According to r2SCAN+U, trigonal Nb2MnBa3O9 [P-3m1, trigonal] has a constant-volume specific heat capacity at 298 K of 0.387 J/g·K. At the r²SCAN level, hexagonal Al3Hf2C4 [P63/mmc, hexagonal] shows a pressure coefficient of the highest-frequency mode of 4.5 cm-1/GPa, a −∂ln ν/∂ln V for the topmost phonon mode of 1.15, a lowest mode Grüneisen constant from 50 cm-1 upwards of 1.1 and a bulk modulus B of 206 GPa. According to r2SCAN+rVV10, rhombohedral Pt3CoO8 [R-3m, rhombohedral] (at a temperature of 300 K) has a κL along a in a single 100 nm grain of 47 W/mK, a lattice thermal conductivity along the b axis within a single 100 nm grain of 47 W/mK and a single-grain lattice thermal conductivity κl (c axis, 100 nm grain) of 2.1 W/mK. At the HSE06 + SOC level, conduction electrons in orthorhombic ZnHgTe2 [Pmn21, orthorhombic] shows a maximum power factor divided by relaxation time at room temperature of 1.0 ×10¹⁰ W/(m K² s), a maximum power factor divided by relaxation time at 600 K of 2.7 ×10¹⁰ W/(m K² s) and a maximum power factor divided by relaxation time at 900 K of 6.0 ×10¹⁰ W/(m K² s).